First-principles data

Al2B3N5 (space group Imm2), -2% biaxial strain in the (001) plane / r²SCAN / energy relative to the unstrained cell 11.27 meV/atom / mean in-plane stress, positive in tension -11.85 GPa
TiGeO4 (space group I-4m2), under biaxial strain of -1% in the (001) plane / r²SCAN / energy relative to the unstrained cell 2.195 meV/atom / mean in-plane stress, positive in tension -3.327 GPa
ZnAl2O4 spinel (space group Fd-3m), uniaxial strain ∥ [111]: -2.25%, transverse dimensions constant / rigid-ion Morse (force field) / energy relative to the unstrained cell 5.989 meV/atom / uniaxial stress, positive in tension -9.225 GPa
Al4P3As (space group P-4m2), under biaxial strain of +1% in the (001) plane / rSCAN / energy relative to the unstrained cell 1.720 meV/atom / mean in-plane stress, positive in tension 1.311 GPa
SiSn (space group Fmmm), under biaxial strain of -0.8% in the (010) plane / SevenNet-l3i5 (machine-learned potential) / energy relative to the unstrained cell 1.327 meV/atom / mean in-plane stress, positive in tension -0.933 GPa
SrCdCu4O6 (space group Pmm2), +3.6% biaxial strain in the (001) plane / MACE-MPA-0 (machine-learned potential) / energy relative to the unstrained cell 21.23 meV/atom / mean in-plane stress, positive in tension 7.499 GPa
Ge7Si (space group Cm), [100]–[010] shear strain: +4.5% / GGA-PBEsol / energy relative to the unstrained cell 5.902 meV/atom / shear stress 1.821 GPa
NbAs2 (space group C2/m), +3% biaxial strain in the (100) plane, other dimensions held / GGA-PBEsol / energy relative to the unstrained cell 28.87 meV/atom / mean in-plane stress, positive in tension 8.096 GPa
Hg3SSe2 (space group P3m1), uniaxial strain ∥ [11-20]: -2.4%, transverse dimensions constant / PBE0 / energy relative to the unstrained cell 4.407 meV/atom / uniaxial stress, positive in tension -2.044 GPa
intermetallic Ti5VNiPd (space group Pmm2), +4.5% equibiaxial strain in (100), other strain components zero / GGA-PBEsol (remark: doubtful: two programs disagree under PBEsol) / energy relative to the unstrained cell 60.99 meV/atom
CaZrHf2O7 (calcium zirconium hafnium oxide) (space group C2), +2% equibiaxial strain in (001), other strain components zero / r²SCAN+rVV10 / energy relative to the unstrained cell 9.969 meV/atom / mean in-plane stress, positive in tension 5.122 GPa
In2Ga3NAs4 (space group R3m), +3% biaxial strain in the (0001) plane / LDA / energy relative to the unstrained cell 17.89 meV/atom / mean in-plane stress, positive in tension 4.167 GPa